{"compound": "a-In–Ga–Zn–O with cation ratio In:Ga:Zn = 4:1:1", "system": "In atom (bonded to 5 O; 2.04 Å from the defect) at an O vacancy (charge +2; the missing O was bonded to 2 In and 2 Zn; nearest metals In at 2.0 Å, Zn at 2.4 Å, In at 2.7 Å, Zn at 2.8 Å and In at 3.4 Å)", "method": "LAK on r2SCAN geometries", "remark": "such values missed their lab check, which had only other elements; a learned potential made the glass; includes a lasting rearrangement of the glass; the sign means little, as η is near 1", "QCC C_Q for In-115 [MHz]": 287}
{"compound": "3C-SiC", "system": "Ag_Si defect", "method": "DD-RSH-CAM", "Ag–C nearest-neighbour bond length for charge +1 [Å]": 2.14, "off-center displacement of Ag (charge state +1) [Å]": 0.01, "Ag–C nearest-neighbour bond length for charge 0 [Å]": 2.15, "off-center displacement of Ag (charge state 0) [Å]": 0.01, "Ag–C nearest-neighbour bond length for charge -1 [Å]": 2.13, "off-center displacement of Ag (charge state -1) [Å]": 0.04}
{"compound": "gamma-InSe", "system": "H_i defect", "method": "r2SCAN+rVV10 with HSE06 band edges", "remark": "a lower state may be missing", "highest stable charge state [e]": 1, "minimum stable charge state [e]": -1}
{"compound": "bixbyite In2O3", "system": "Al_In defect, on the In site with 6 O neighbours at a mean 2.19 Å, net spin 1 μB at charge +1 and 0 μB at charge 0, in a metastable form at charge 0", "method": "DFT-HSE06", "remark": "such values missed their lab check", "ħΩ (charge +1, +1/0 configuration coordinate) [meV]": 35, "reorganisation energy λ for q = 0, starting at the q = +1 equilibrium geometry [eV]": 1.53, "Huang–Rhys S of the final charge state 0 after a vertical transition at the geometry of charge state +1": 33, "ħΩ (charge 0, +1/0 configuration coordinate) [meV]": 43}
{"compound": "Σ13 (431)[-111] symmetric tilt grain boundary in bcc Mo", "method": "DFT-r2SCAN", "minimum Mo-Mo distance [Å]": 2.49}
{"compound": "low-density amorphous InGaZnO4 (5.53 g/cm³)", "system": "Zn atom (bonded to 4 O at 1.92 to 2.03 Å) (the lower in coupling of 2 such), defect-free, quenched sample 2", "method": "LAK on r2SCAN geometries", "remark": "such values missed their lab check; a learned potential made the glass", "⁶⁷Zn C_Q [MHz]": -16.4}
{"compound": "interstitial N atom at the Σ11 (113)[1-10] symmetric tilt boundary of fluorite-structured NiSi2", "system": "one solute atom per 0.72 nm²", "method": "RPBE", "remark": "not checked against measurements", "solute-induced change in the work of separation per solute atom in the Rice-Wang model, solute staying where cleavage leaves it (negative = embrittling) [eV]": -0.59}
{"compound": "aqueous reaction HF + [SiF3(OB(OH)3)]⁻ → SiF4 + [B(OH)4]⁻", "system": "undissociated molecules at 1 mol/L in pure water, no explicit solvent", "method": "DLPNO-CCSD(T)/CBS//B3LYP-D4 plus ωB97M-V/SMD solvation", "remark": "ωB97M-V favors borates' fluorination far too much, to judge by measurements; the continuum hydrates HF too weakly; continuum solvation is poor at so high a charge", "change in Gibbs energy on reaction at 25 °C [kJ/mol]": 13.0}